Simulation summary

tetragonal ZnZrNi<sub>2</sub> (P4/mmm) by DFT (PBEsol) -> resistivity times mean free path, ρλ (mean over directions) 8.999 10⁻¹⁶ Ω m², resistivity times mean free path, ρλ (in the basal plane) 8.674 10⁻¹⁶ Ω m², resistivity times mean free path, ρλ (along c) 9.729 10⁻¹⁶ Ω m², Poisson's ratio (Hill average) 0.408